Calculations on ordered CdSe0.25Te0.75 (space group No. 156) with SCAN yield a m_e* of 0.08 m_e.
Calculations on InAlO3 (space group R3c) with PBEsol yield a m_e* of 0.28 m_e.
Calculations on Cu2PbO2 (space group No. 15) (sheared by +6.75% between the [100] and [010] axes) with PBE yield a m_e* of 0.43 m_e.
With PBE, we obtain for Rb4ZrSe4 (space group No. 215) (ε_biax = +2% in the (110) plane) a m_e* of 0.46 m_e.
With rev-vdW-DF2, we obtain for ordered W0.25Mo0.75Te2 (space group No. 25) (uniaxial strain ∥ [100]: -1%) (remark: doubtful) a m_e* of 0.48 m_e.
With BLYP, we obtain for MnTiO3 (space group R3c) (at 4 GPa) (remark: doubtful) a m_e* of 2.28 m_e.
Calculations on NaLiTaNbO6 (space group No. 146) with PBE yield a m_e* of 1.19 m_e.
Calculations on a sheet of ordered InSe0.75S0.25 with PBE yield a m_e* of 0.20 m_e.
With LDA, we obtain for CsPbSnF5 (space group No. 69) a m_e* of 0.60 m_e.
Calculations on SnHfO3 (space group R-3) (-3% biaxial strain in the (0001) plane) with optB88-vdW yield a m_e* of 0.91 m_e.
Calculations on ordered InSe0.5S0.5 (space group No. 31) with r²SCAN yield a m_e* of 0.33 m_e.
With PBE, we obtain for trirutile ZnTa2O6 a m_e* of 0.95 m_e.
Calculations on HfZr2TiO8 (space group No. 21) (uniaxial strain ∥ [100]: -1%) with r²SCAN yield a m_e* of 0.95 m_e.
With PBE, we obtain for LaSc2LuO6 (space group No. 155) a m_e* of 0.69 m_e.
Calculations on ordered Hf0.4Zr0.6O2 (space group No. 166) with RPBE yield a m_e* of 0.89 m_e.
Calculations on GeSSe (space group No. 156) with r²SCAN (remark: doubtful: the gap is so narrow that the bands may be inverted) yield a m_e* of 0.28 m_e.
Calculations on Be3ZnO4 (space group No. 38) (sheared by +2.4% between the [001] and [010] axes) with RPBE yield a m_e* of 0.46 m_e.
Calculations on MgSnO2 (space group Imma) with PBE yield a m_e* of 0.30 m_e.
Calculations on WMo3S7Se (space group No. 156) (ε_biax = +2% in the (0001) plane) with vdW-DF-C09 (remark: doubtful: the gap is so narrow that the bands may be inverted) yield a m_e* of 0.61 m_e.
Calculations on corundum-type Lu2S3 with PBEsol (remark: doubtful) yield a m_e* of 0.86 m_e.
With PBEsol, we obtain for KLiNb2O6 (space group R32) a m_e* of 0.48 m_e.
With PBEsol, we obtain for InGaO3 (space group No. 148) (ε_biax = +1.2% in the (0001) plane) a m_e* of 0.17 m_e.
Calculations on ordered Sn0.5Ge0.5O (space group No. 31) with rev-vdW-DF2 (remark: doubtful) yield a m_e* of 0.51 m_e.
With PBEsol, we obtain for ordered Sn0.25Si0.75O2 (space group No. 5) (uniaxial strain ∥ [010]: -1.5%) a m_e* of 0.74 m_e.